Simulation summary

- ZrWO4 (P-1): r2SCAN+rVV10 net moment 0.00 μB/atom
- BiTe$_{2}$Th$_{3}$ (P4/mmm, No. 123): r2SCAN+rVV10 net moment 0.00 μB/atom
- SrWN3 (C2/m): DFT (r2SCAN) net moment 0.00 μB/atom
- LiScSe$_{2}$ (R$\bar{3}$m, No. 166): DFT (r2SCAN) net moment 0.00 μB/atom
- As$_{3}$Dy$_{4}$S (I4/mmm, No. 139): DFT (r2SCAN) (remark: 4f moments left out) net moment 0.00 μB/atom
- Al$_{2}$PSb (P$\bar{4}$m2, No. 115): DFT (r2SCAN) net moment 0.00 μB/atom
- Al$_{2}$FeHf$_{2}$V (Cmcm, No. 63): DFT (r2SCAN) net moment 0.04 μB/atom
- Cd$_{2}$InNaTe$_{4}$ (I$\bar{4}$2m, No. 121): r2SCAN+rVV10 net moment 0.00 μB/atom
- PdTbKO3 (C2/m, #12): DFT (r2SCAN) (remark: 4f moments left out) net moment 0.00 μB/atom
- Sn2O(CN2) (Pccn): r2SCAN+rVV10 net moment 0.00 μB/atom
- AsBi$_{3}$Te$_{6}$ (R3m, No. 160): r2SCAN+D4 net moment 0.00 μB/atom
- Ga$_{4}$Sb$_{2}$SnTe (I$\bar{4}$2m, No. 121): DFT (r2SCAN) net moment 0.00 μB/atom
- double perovskite strontium aluminum tantalate (Fm$\bar{3}$m, No. 225): r2SCAN+rVV10 net moment 0.00 μB/atom
- Ni3Ir2 (I4/mmm): DFT (r2SCAN) net moment 0.27 μB/atom
- In$_{3}$Mg$_{2}$Zr (P4/mmm, No. 123): DFT (r2SCAN) net moment 0.00 μB/atom
- Cu$_{3}$Ga$_{3}$Hg$_{2}$Te$_{8}$ (P$\bar{4}$, No. 81): r2SCAN+rVV10 net moment 0.00 μB/atom